Calculated properties

VKN2 in No. 64; HSE06; calculated min. direct gap: 2.42 eV
tricalcium tungstate (Ca3WO6) in No. 146; HSE06; heat of formation: -2.83 eV per atom; vs experiment: Ca3WO6 (P21/c): formation enthalpy = -2933 kJ/mol (298 K)
Ru3V in No. 11; r²SCAN; total magnetic moment per atom: 0.00 μB per atom
TaZrC in No. 216; r²SCAN; average volume per atom: 15.4 Å³/atom
Pd8CuSr7F48 in No. 1; HSE06; calculated band gap: 3.40 eV
takedaite (calcium orthoborate); r²SCAN; rigidity modulus: 39 GPa; E: 102 GPa
SnTi16Sr15O48 in No. 146; HSE06; heat of formation: -3.21 eV per atom
ZnMgTe2 in No. 115; HSEsol; total magnetic moment per atom: 0.00 μB per atom
Ga4SbP3 in No. 31; r2SCAN+rVV10; rigidity modulus: 50 GPa; E: 124 GPa
Li3Ti3V5Co8Si8 in Pmm2; r²SCAN; heat of formation: -0.55 eV per atom
LiNi8Ga3O16 in C2; r²SCAN (remark: the magnetic order is undecided); maximum local magnetic moment: 1.51 μB; spontaneous magnetization: 0.43 T; absolute spin polarisation at the Fermi level: 100 %; energy of the lowest non-ferromagnetic order relative to the ferromagnetic state: 2.9 meV per magnetic atom
Ba3SrSn2RuO10 in Cmmm, (010) surface; r²SCAN (remark: on (010), O next to Ba and Sr, H to Ba, O and Sr); H2O dissociation barrier relative to the adsorbed molecule at the r2SCAN level: 0.06 eV; r2SCAN transition-state energy for H2O dissociation: -0.97 eV
RuHfBi12Y2O24 in No. 148; r²SCAN; calculated density: 8.22 g/cm3; decomposition energy ΔEd (compound minus competing phases): 77 meV atom⁻¹; cohesive energy: 4.62 eV per atom
Rb3Rh2I9 in R3m; vdW-DF-cx; heat of formation: -0.77 eV per atom
PmAl3 in R-3m, (02-21) surface; r²SCAN; work function φ: 3.81 eV
CoFeMnTi(210) slab in No. 216; r²SCAN; surface energy γ: 2.26 J/m²
strontium nickelate (SrNiO3) in No. 62; r2SCAN+U; heat of formation: -1.87 eV per atom
NaSbSe2 in C2/c; r2SCAN+rVV10; calculated band gap: 0.59 eV; vs experiment: NaSbSe2 (Fm-3m): band gap = 1.3 eV (298 K, approximate)
Ba2CrS4 in I4/mmm; HSE06; calculated band gap: 0.00 eV
Pt2Mn9B8 in No. 119; r²SCAN; calculated density: 8.86 g/cm3; decomposition energy ΔEd (compound minus competing phases): 39 meV atom⁻¹; cohesive energy: 5.20 eV per atom; density of states at the Fermi energy: 0.25 per eV per atom
SrBa2O3 in No. 71; r²SCAN; calculated density: 5.71 g/cm3; decomposition energy ΔEd (compound minus competing phases): 21 meV atom⁻¹; cohesive energy: 5.20 eV per atom
Ga4AlN5 in I-4m2; r²SCAN; heat of formation: -0.82 eV per atom
Nb12Ta6CsC9O6 in No. 162; r²SCAN; rigidity modulus: 56 GPa; E: 146 GPa
LiNbO3-type ZnPbO3(01-15) slab; r²SCAN; surface energy γ: 1.21 J/m²